Ir(111), with a quarter layer of O in fcc hollows (2×2), surface Ir atom (bonded to O and 9 Ir, and to Si of the adsorbate; 1.1 Å below the adsorbate-free surface's top heavy atom; one of 2 alike) beside reacted trisilylamine (split into H4NSi3 (on Ir and O) and 5 × H (on Ir)), coverage 0.98 per nm²
functional: r2SCAN on r2SCAN+rVV10 geometries
remark: other products may be lower
Bader charge of Ir (ground state): -0.18 e
Bader charge of Ir (with the core hole, counting its charge): -0.30 e